1. low-cristobalite SiO2(101) with 4.9 single silanol groups per square nanometre, reaction O-Mo(NMe2)3* + H2O → O-Mo(NMe2)2(OH)* + HNMe2 (co-reactant's ligand exchange; following O-H* + Mo(NMe2)4 → O-Mo(NMe2)3* + HNMe2; the grafted Mo is bonded to one O of the surface), cell cross-section 1.63 nm² parallel to the surface: r2SCAN+rVV10 zero-point correction to the activation barrier (from the adsorbed state) -0.04 eV, zero-point correction to the transition-state energy (relative to the separated reactants) 0.09 eV, zero-point correction to the adsorption energy before reaction 0.12 eV, zero-point correction to the reaction energy (from the separated reactants to the separated products) 0.10 eV
2. Cu(C2H8N2)(OH)(H2O)2⁺ (aq), square pyramidal, doublet, ligand bound by 2 amine N; ligand, in any protonation state: ethylenediamine: B3LYP-D4/C-PCM with no outer waters shortest bond length from Cu to the ligand's amine N 2.039 Å, longest bond length from Cu to the ligand's amine N 2.049 Å, bond length from Cu to hydroxide 1.906 Å, shortest bond length from Cu to water 2.104 Å, longest bond length from Cu to water 2.409 Å
3. the gas-phase dissociation SbCl2Br → SbClBr + Cl: r2SCAN-D4//ωB97X-D3(BJ) (remark: not checked against measurements) bond dissociation energy at 0 K 3.34 eV
4. Si-N bond scission by aqueous H3PO4 in Si(NH2)(OH)2-NH2 (a model cluster for Si3N4), 3 extra explicit H2O, [etchant] = 1 M, associative pathway: PBE0-D3(BJ)/SMD//B3LYP-D4 (remark: this method missed its lab check; ωB97M-V's Si-N barriers are far below those from measured etch rates) Gibbs energy barrier at 25 °C (largest rise from the reactants or any minimum reached first) 36.5 kJ/mol, log10 of the Eyring rate per bond in s⁻¹ (25 °C, 1 mol/L of etchant) 6.4
5. tetragonal (P42/nmc) Hf0.5Zr0.5O2 with Sn on 18.8% of the cation sites, stress-free, one quasi-random Hf13Zr13Sn6O64 cell: DFT-LDA (remark: not checked against measurements) shortest edge of the pseudocubic cell 5.029 Å, middle edge of the pseudocubic cell 5.030 Å, longest edge of the pseudocubic cell 5.163 Å
6. water-induced Si–H bond rupture in Si(GeH3)2F–H, a cluster model for SiGe, in aqueous solution, model with 3 extra explicit waters, reacting associatively in pure water: ωB97M-V/C-PCM//B3LYP-D4 (remark: this method missed its lab check) Gibbs energy of the reactant complex relative to the separated reactants (25 °C) 18.7 kJ/mol, Gibbs energy of the intermediate relative to the separated reactants (adduct, 25 °C) 80.4 kJ/mol, Gibbs energy of the second transition state relative to the separated reactants (Si-H breaks and H transfer, 25 °C) 84.2 kJ/mol, Gibbs energy of the product complex relative to the separated reactants (25 °C) -64.4 kJ/mol
7. amorphous Al2O3 surface with an OH density of 7.2 nm⁻², reaction O-H* + WCl5 → O-WCl4* + HCl at a full inhibitor layer of acetic acid (bound by AcOH + OH* → C2H3O2* + H2O; 5.4 per nm²), less one molecule per cell,, 1.11 nm² periodic slab, gas held at 10 Pa: transition-state theory on r2SCAN+rVV10 (remark: not checked against measurements; from a constrained structure, not a true saddle; one patch of a glass that a learned potential made; the reference layer relaxed to a lower form; the slab has a lower form; with estimated vibrations) Arrhenius activation energy of the reaction from the adsorbed state (400 °C) 3.09 eV, log10 of the prefactor of the reaction from the adsorbed state in s⁻¹ (400 °C) 13.8, log10 of the rate constant of the reaction from the adsorbed state in s⁻¹ (400 °C) -9.3, log10 of the reaction probability per collision (400 °C) -16.5
8. a-In2O3, O atom (bonded to 4 In; 3.28 Å from the defect) at an O vacancy holding two H (charge +2; as one H on metal and a hydroxyl; the missing O was bonded to 4 In; nearest metals In at 2.0 Å, In at 2.3 Å, In at 2.4 Å, In at 3.0 Å and In at 3.7 Å): DFT (r2SCAN) (remark: such values missed their lab check; a learned potential made the glass) quadrupole coupling C_Q of ¹⁷O 3.51 MHz, field-gradient asymmetry η 0.81
9. amorphous HfO2 with 6.7 OH per nm², reaction [C6H13S]* + Hf(NMe2)4 → NMe2* + [C6H13S]Hf(NMe2)3 (Hf(NMe2)4 = tetrakis(dimethylamido)hafnium) at a full inhibitor layer of hexanethiol (bound by HexSH + OH* → C6H13S* + H2O; 4.2 per nm²), less one molecule per cell,, 1.19 nm² cell, gas at 10 Pa: transition-state theory on ωB97M-V//r2SCAN+rVV10 (remark: not checked against measurements; from a constrained structure, not a true saddle; in the adsorbed product the ligand only bridges to the surface; one patch of a glass that a learned potential made; the constraint may raise the top; the separated products may be too high; with estimated vibrations) log10 of the net rate per site in s⁻¹, ignoring competing reactions (150 °C) -5.3, log10 of the net rate per site in s⁻¹, ignoring competing reactions (250 °C) -5.4, log10 of the net rate per site in s⁻¹, ignoring competing reactions (350 °C) -5.4
10. an isolated pair of neutral Al and Cd atoms, lowest electronic state found, relative to the separate atoms: scalar-relativistic PBE0 (remark: not checked against measurements) interaction energy (1.1 Å apart) 67.02 eV, interaction energy (1.2 Å apart) 43.78 eV, interaction energy (1.3 Å apart) 29.33 eV, interaction energy (1.4 Å apart) 20.08 eV, interaction energy (1.5 Å apart) 13.97 eV, interaction energy (1.6 Å apart) 9.673 eV
11. P substituting for Ru at the coincidence interface of RuAl(110) with Ti-terminated TiN(111), one solute atom per 1.64 nm², matched at 13:21 surface cells, rotated by 11.3°, TiN strained by 1.7% and -1.2%: RPBE (remark: the same calculation in r2SCAN missed its lab check; an idealized interface, with no sites tried inside the TiN; a lower, rearranged form isn't counted; the conductor would break within itself first) Rice-Wang change in the work of separation per solute atom (negative if embrittling) (solute on the RuAl fracture surface) -1.16 eV
12. gas-phase dissociative ionization e⁻ + C6H5Br → Ph + Br⁺ + 2 e⁻, parent molecule: bromobenzene: r2SCAN-D4//ωB97X-D3(BJ) thermochemical threshold energy at 0 K 15.19 eV
13. substitutional Zn at the Ru site of the Σ5 (310)[001] symmetric tilt grain boundary in CsCl-type RuAl, Ru-site substitution, d = 0.6 Å from the GB plane, GB area per solute 0.84 nm²: DFT (r2SCAN) (remark: not checked against measurements) segregation energy from a substitutional site in bulk RuAl (negative if bound) 0.41 eV
14. an N vacancy near the interface of Si3N4 on Si(001), 3.7 Å into the amorphous Si3N4 from interface 1, total charge +1, reaction: the N vacancy + H2 → 2 H on its cations: DFT (r2SCAN) (remark: one path at one site in one model; a route with other bond changes is lower; only H's modes are counted; not checked against measurements) zero-point correction to the forward barrier (with hydrogen) 0.020 eV, zero-point correction to the forward barrier (with deuterium) 0.014 eV, zero-point correction to the reverse barrier (with hydrogen) -0.064 eV, zero-point correction to the reverse barrier (with deuterium) -0.045 eV, zero-point correction to the reaction energy (with hydrogen) 0.084 eV, zero-point correction to the reaction energy (with deuterium) 0.059 eV
15. Gd+Ta co-substituted ZrO2 with the tetragonal P42/nmc structure (cation-site fractions: 3.12% Gd, 3.12% Ta), zero stress, one Zr30GdTaO64 special quasirandom structure (SQS): hybrid DFT (HSE06) (remark: not checked against measurements; 4f levels left out) computed band gap (counting any defect levels) 5.6 eV
16. the gas-phase dissociative electron attachment e⁻ + ZrF(NMe2) → ZrF + NMe2⁻: CCSD(T)//ωB97X-D3(BJ) (remark: not checked against measurements; a ground state's spin is unsure) thermochemical threshold energy at 0 K 3.23 eV
17. interstitial O in amorphous In-Ga-Zn-O with an In:Ga:Zn atomic ratio of 2:3:1, peroxide configuration when the defect charge is 0, one O coordinated to Ga at 1.93 and 1.96 Å, the other to Ga at 2.00 and 2.07 Å, Fermi energy at the conduction band edge, relative to ½O2: DFT (r2SCAN) (remark: a learned potential made the glass; not checked against measurements, and a related check on crystals missed; a single hole may be bound too weakly; one site in one model; includes a lasting rearrangement of the glass) formation energy (charge -1) 0.47 eV
18. Ta(CH3)3(NH3)Cl2 adsorbed on N-terminated ε-TaN(10-11): rev-vdW-DF2 (remark: some starts fell apart, so it may be short-lived) shortest bond from adsorbate Ta to surface N 2.22 Å, shortest bond from adsorbate Ta to surface Ta 2.98 Å, shortest bond from adsorbate C to surface Ta 2.25 Å, shortest bond from adsorbate Cl to surface Ta 2.42 Å, longest Ta-C bond length within the adsorbate 2.62 Å, Ta-H bond length within the adsorbate 2.08 Å
19. gas-phase ion-pair dissociation e⁻ + ReO2Cl2 → ReOCl2⁺ + O⁻ + e⁻: CCSD(T)//ωB97X-D3(BJ) (remark: not checked against measurements; some of this molecule's thresholds have a large triples correction; a ground state's spin is unsure) thermochemical threshold energy at 0 K 13.36 eV
20. single O2 molecule in an interstitial position in amorphous InGaZnO4 cooled from the melt at 270 K/ps, at a site beside a void where it rests at charge 0 as a triplet O2 molecule, with O bonded to In at 2.60 Å, and O bonded to Zn at 2.37 Å: HISS (remark: a learned potential made the glass; not checked against measurements, and a related check on crystals missed; one site in one model) effective correlation energy U 0.53 eV
21. amorphous Si2N2O with surface concentrations [NH2] = 1.7 nm⁻², [OH] = 3.4 nm⁻² and [NH] = 3.4 nm⁻², etch step (*NH)2(*O)SiF + HF(g) → (*NH)(*O)SiF2 + *NH2 (HF breaking the Si-N back bond), Si site with initial bond lengths Si–F 1.59 Å, Si–O 1.64 Å, Si–N 1.69 and 1.71 Å, 1.71 Å bond cleaved, 1.18 nm² cell: HSE06-D3(BJ)//r2SCAN+rVV10 (remark: its edge-sharing tetrahedra may be unusually reactive; one patch of a glass that a learned potential made; one site of one small amorphous model; the surface is metastable, as it has a lower form) computed gap of the thin slab with its surface states (with the products adsorbed) 5.18 eV
22. hafnon (hafnium silicate), Ga_Hf center: G0W0@r2SCAN + r2SCAN relaxation energies (remark: a charge may not be stable; the host's gap may be too narrow; not converged with the cell's size; not checked against measurements) transition level above valence band (-2/-3) 6.70 eV
23. the gas-phase reaction Si(CH3)3(N(CH3)2) + SiCl(OSiH3)3 → SiCl(CH3)3 + Si(OSiH3)3(N(CH3)2), second reactant: a molecular model of a chloride; surface modeled: silica: PW6B95-D3(BJ)//ωB97X-D3(BJ) (remark: not checked against measurements; part of the path wasn't followed, so the barrier may be higher) activation enthalpy at 298 K (from separated reactants, singlet path) 77.2 kJ/mol
24. otherwise hydrogen-terminated Si(001) 2x1 surface, reaction Si2H6(g) → SiH3* + SiH3* (dissociative adsorption; SiH3 goes to the Si atom and SiH3 to the C atom) at the two atoms of one dimer (bare Si and bare C), cell cross-section 2.36 nm² parallel to the surface: r2SCAN+rVV10 zero-point correction to the activation barrier (from the adsorbed state) -0.05 eV, zero-point correction to the transition-state energy (relative to the separated reactants) -0.02 eV, zero-point correction to the adsorption energy before reaction 0.03 eV, zero-point correction to the reaction energy (from the separated reactants to the product) 0.06 eV